Cd3 S2 Se1 (P3m1, #156), (112̄0) slab, film thickness 6.4 Å
functional: PBE
conduction band minimum below the vacuum level: 4.17 eV